DFT results

## GaN [Pnma], no spin
DFT-r2SCAN results
E_f: -0.49 eV per atom
experiment: GaN (P63mc): formation enthalpy = -37.7 kcal/mol (standard heat of formation extracted from N2 equilibrium pressure curve, equilibrium N2 pressure)

## scandium tungsten telluride Sc2WTe5 [P312, no. 149]
r2SCAN+rVV10 results
E_f: -0.89 eV per atom